First-principles data

Within DFT-r2SCAN, an In atom (bonded to 6 O at 2.10 to 2.24 Å) in a-In-Ga-O (cation ratio In:Ga = 1:1) (pristine, quenched model 8) (remark: such values missed their lab check, which had only other elements; a learned potential made the glass) is found to have a ¹¹⁵In C_Q of -103 MHz and an EFG asymmetry parameter η of 0.08.
Bi on Te's site in Mg3CdTe4 (P-43m) (an ordered alloy, with the pure elements as reservoirs) was studied in r2SCAN+rVV10 with HSE06 band edges (remark: not checked against measurements), where its defect formation enthalpy with the Fermi energy at midgap equals 2.53 eV and its lowest-formation-energy charge state at midgap equals -1 e.
a single Sb adatom at an A step (with a square microfacet) of Hf(0001) was studied in DFT-PBEsol (remark: not checked against measurements), where its step-foot adsorption energy, E_ads = E(slab+atom) − E(slab) − E(atom) equals -5.306 eV.
Within r2SCAN + transition-state theory, H at an interstitial site in amorphous In-Ga-Zn oxide (In:Ga:Zn = 3:1:1 at. ratio) (sample-averaged) (remark: a learned potential made the glass; the activation energy is too high, to judge by measurements) is found to have a log₁₀ D_eff (cm² s⁻¹) at 100 °C, accounting for trapping in charge state -1, with the Fermi level at the conduction-band minimum of -18.1 and a log₁₀ D_eff (cm² s⁻¹) at 200 °C, accounting for trapping in charge state -1, with the Fermi level at the conduction-band minimum of -14.5.
Within DFT-r2SCAN, an Ta atom dissolved interstitially in amorphous Ru50Ti50 (relaxed from the largest voids, site-averaged) (remark: a learned potential made the glass) is found to have a Q_B(Ta) at the TS of the lowest-E_a hop of 0.53 e, a volume assigned to tantalum by Bader partitioning at the transition state of the lowest-activation-energy hop of 17.1 Å³, a m_Ta at the transition state (TS) of the lowest-barrier hop of 0 μ_B and a d_min(Ta–X), X = any atom, at the lowest-energy-barrier saddle point of 2.48 angstrom.
Within DFT-r2SCAN, a Zn atom (with a share of the trapped electrons; neighbours O at 2.06 and 2.08 Å; H at 1.60 Å; nearest metal Zn at 2.61 Å; 1.48 Å from the defect) at an O vacancy with one H 2.5 Å away (charge -1; as H on metal; the missing O was bonded to 1 In and 3 Zn; the metals nearest to the vacant site are Zn at 1.5 Å, Zn at 1.7 Å, In at 2.1 Å, Zn at 2.1 Å and Zn at 3.1 Å) in a-In-Zn-O (cation ratio In:Zn = 1:3) (remark: not checked against measurements; a learned potential made the glass; it may ionize in a larger cell; metals trap two of the electrons, and in HSE06 such forms are almost never as stable as charge +1; without the cell's charged background, about 0.2 eV higher per unit of positive charge; with the core hole its sign may differ) is found to have a Zn 1s binding energy shift without final-state effects, relative to the Zn average in the defect-free film of 1.25 eV and a change in the atom's initial-state Zn 1s binding energy on introducing the defect of 1.01 eV.
Germanium at the zirconium position neighboring yttrium at the zirconium position in baddeleyite (ZrO2) (charge 0, spin 1/2, about C1 symmetry, nucleus: Y with 7 O at 2.16 to 2.59 Å, part of the defect, 4.55 Å from the atom with the most spin) was studied in DFT-HSE06 (remark: a lower, rearranged state exists; the isotropic part lacks core polarization), where its smallest-magnitude principal value of the ⁸⁹Y hyperfine tensor equals -4.13 MHz, its intermediate-magnitude principal value of the ⁸⁹Y hyperfine tensor equals -4.18 MHz and its largest-magnitude principal value of the ⁸⁹Y hyperfine tensor equals -8.26 MHz.
Si2H6 adsorbed on Mo(321) precovered with 6.3 I per nm² (1.11 nm² cell) was studied in RPBE//rev-vdW-DF2 (remark: the same calculation in rev-vdW-DF2 missed its lab check on clean surfaces; the layer rearranges into a higher form than its reference, and a lower one may exist; an adsorbate has partly split; an adsorbed state may be short-lived; it may split as it lands), where its binding energy to the surface (negative if bound) equals -0.09 eV and its ΔΔE_ads vs. clean surface (positive = weaker binding) equals 1.78 eV.
Within DD-PBE0 on HSE06 geometries, zinc on a lattice site neighboring a nickel interstitial defect in Si (charge 0, spin 1, about C3v symmetry, nucleus: Si with 4 Si at 2.35 to 2.37 Å, 4.3 Å from the atom with the most spin, mean of 6 alike) (remark: the ground state is unsure) is found to have a net unpaired spin inside the atomic Voronoi polyhedron of 0.026 electrons.
Within DFT-r2SCAN, a W atom (bonded to 2 O at 2.08 to 2.11 Å and 8 W at 2.74 to 3.40 Å; 2.4 Å from the defect's centre; in the electrode's outer plane that the polarization points towards) at an O vacancy (2.1 Å into the orthorhombic Hf0.5Zr0.5O2 from the electrode's outer plane that the polarization points towards) in a stack of metal–insulator–metal stack of o-Hf0.5Zr0.5O2 and two W(001) contacts, enriched in oxygen by 6.0 atoms per nm² (remark: one small model of the interface; the stack has a lower, rebuilt form) is found to have a Bader atomic charge Q_B(W) in the electronic ground state of 0.68 e.
Within HSE06 (partly with r2SCAN force constants) + T-matrix and Boltzmann transport, magnesium at the carbon position in 3C-SiC (F-43m) (off-site Mg (Mg_i-vacancy-like), q = +1, spin moment 1 μ_B per defect, n_def = 1×10²⁰ cm⁻³, carrier scattering not included) (remark: the same calculation in r2SCAN missed its lab check on dopants that give free carriers; the defect's scattering is probably a little low; leaves out scattering by the defect's spin or reorientation; may not be converged in the phonon mesh; rough, as its electronic state depends on the k-points) is found to have a 300 K lattice thermal conductivity with phonon MFPs boundary-limited to 20 nm of 25.2 W/mK, a 300 K lattice thermal conductivity with phonon MFPs boundary-limited to 100 nm of 46.0 W/mK and a 300 K lattice thermal conductivity with phonon MFPs boundary-limited to 1000 nm of 67.1 W/mK.
Calcium at the aluminum position neighboring calcium at the aluminum position in AlN (charge -1, spin 1/2, about Cs symmetry, nucleus: N with 2 Al at 1.84 Å and 2 Ca at 2.21 to 2.27 Å, with the most spin) was studied in PBEsol on HSE06 geometries, where its isotropic ¹⁴N hfcc equals 11.8 MHz, its ¹⁴N anisotropic hyperfine constant b (A∥ = a + 2b) equals 27.1 MHz, its e²Qq/h (¹⁴N) equals 4.44 MHz and its net unpaired spin inside the atomic Voronoi polyhedron equals 0.595 electrons.